- SiH$_2$I$_2$* → SiHI$_2$* + H* step on Si-terminated NbSi$_2$(10$\bar{1}$2) at a CH$_3$ precoverage of 7.8 nm⁻², 1.53 nm² cell: optB88-vdW//rev-vdW-DF2 (remark: the same calculation in rev-vdW-DF2 missed its lab check on clean surfaces' barriers; the surface itself rearranges; an adsorbed state may be short-lived; it may split as it lands; the layer rearranges into a higher form than its reference, and a lower one may exist; may include a further rebuilding of the surface) activation barrier from the adsorbed reactant 1.32 eV
- reaction Pt(CH3)2(CO)2* → Pt(CH3)2(CO)* + CO* on Si-terminated PtSi(011) (axes b < a < c) precovered with 2.5 H per nm², 1.58 nm² cell: r2SCAN+rVV10//rev-vdW-DF2 (remark: the same calculation in rev-vdW-DF2 missed its lab check on clean surfaces' barriers; it may split as it lands; only an estimate, as no saddle converged) activation barrier from the adsorbed reactant 0.27 eV
- surface step SiClN(C(CH$_3$)(NCH(CH$_3$)$_2$))(CH(CH$_3$)$_2$)* → Cl* + SiN(C(CH$_3$)(NCH(CH$_3$)$_2$))(CH(CH$_3$)$_2$)* on Ni/Si-terminated NiSi (010) (cell setting b < a < c): rev-vdW-DF2 (remark: this method missed its lab check) activation barrier from the adsorbed reactant 0.53 eV
- elementary step Rh(1,3-cyclohexadiene)* → Rh* + 1,3-cyclohexadiene* over Rh(100), chd: 1,3-cyclohexadiene: optB88-vdW//rev-vdW-DF2 (remark: the same calculation in rev-vdW-DF2 missed its lab check; the barrier may be far too high, as the path may not begin at the reactant's lowest pose; DFT didn't follow the whole path) activation barrier from the adsorbed reactant 1.73 eV
- reaction PH* → H* + P* on Al/Cu-terminated η2-CuAl(001) (axes b < c < a): rev-vdW-DF2 (remark: this method missed its lab check) activation barrier from the adsorbed reactant 0.48 eV
- elementary step CCHCHCO* + * → CHCHC* + CO* on Ir(100): optB88-vdW//rev-vdW-DF2 (remark: the same calculation in rev-vdW-DF2 missed its lab check) activation barrier from the adsorbed reactant 0.82 eV
- reaction Ni(dmap)2* → Ni(CH3N(CH3)CH2C(CH3)O)(dmap)* + H* on Al-terminated NiAl(100), dmap: 1-dimethylamino-2-propoxide: rev-vdW-DF2 (remark: this method missed its lab check; a bond is so stretched that an adsorbate may be little more than its pieces; the barrier may be too low, as DFT didn't follow the whole path) activation barrier from the adsorbed reactant 1.18 eV
- BH$_2$N(C(CH$_3$)(NCH$_3$))(CH$_3$)* → BHN(C(CH$_3$)(NCH$_3$))(CH$_3$)* + H* on the Ru(0001) surface: optB88-vdW//rev-vdW-DF2 (remark: the same calculation in rev-vdW-DF2 missed its lab check; a lower, chelated state may have been missed) activation barrier from the adsorbed reactant 0.18 eV
- the reaction HfCp(NH)Cl2* → HfCp(NH)Cl* + Cl* on Hf/N-terminated HfN(100): rev-vdW-DF2 (remark: this method missed its lab check) activation barrier from the adsorbed reactant 0.07 eV
- the reaction CF2O* → CF2* + O* on Pt(111): RPBE//rev-vdW-DF2 (remark: the reactant is unbound in this method, so this means little) activation barrier from the adsorbed reactant 1.98 eV
- the reaction Cu(acac)2* → Cu(CH3C(O)CHC(CH2)O)(acac)* + H* on Al/Cu-terminated θ-CuAl2(101), acac: acetylacetonate: rev-vdW-DF2 (remark: this method missed its lab check; it probably has a faster way to split) activation barrier from the adsorbed reactant 0.77 eV, energy of the transition state relative to the gas-phase reactant -3.71 eV
- AlBrCl* → AlCl* + Br* over the clean Al-terminated D023-ZrAl$_3$(110) surface: r2SCAN+rVV10//rev-vdW-DF2 (remark: the same calculation in rev-vdW-DF2 missed its lab check) activation barrier from the adsorbed reactant 0.22 eV
- the reaction ScCp3* → Sc(cyclo[CCHCHCHCH])Cp2* + H* on Al/Sc-terminated Al3Sc(111) precovered with 2.5 CH3CH(CH2)CH3 per nm², 2.03 nm² cell: optB88-vdW//rev-vdW-DF2 (remark: the same calculation in rev-vdW-DF2 missed its lab check on clean surfaces' barriers) activation barrier from the adsorbed reactant 0.45 eV, energy of the transition state less that on the clean surface, both relative to the gas -0.83 eV
- reaction Si2Cl6* → 2 SiCl3* on Si-terminated IrSi(011) (axes b < a < c) precovered with 3.8 PF3 per nm², 1.57 nm² cell: r2SCAN+rVV10//rev-vdW-DF2 (remark: the same calculation in rev-vdW-DF2 missed its lab check on clean surfaces' barriers; only an estimate, as no saddle converged) activation barrier from the adsorbed reactant 2.30 eV, energy of the transition state relative to the gas-phase reactant 1.68 eV
- the reaction cyclo[C(CH3)(Si)CHCHCHCH]* → (MeCp)* + Si* on Sc/Si-terminated ScSi(010) (axes c < a < b): rev-vdW-DF2 (remark: this method missed its lab check) activation barrier from the adsorbed reactant 0.17 eV
- reaction Mo(PhMe)2* → Mo(PhMe)* + PhMe* on Mo(110) precovered with 9.1 H per nm², 1.75 nm² cell: rev-vdW-DF2 (remark: this method missed its lab check on clean surfaces' barriers; the path may rise further; only an estimate, as no saddle converged) activation barrier from the adsorbed reactant 0.90 eV